First-principles data

Q: What does r²SCAN+rVV10 give for C6H12MgO14P2 (space group P-1, No. 2)?
A: The calculated smallest direct gap is 3.71 eV.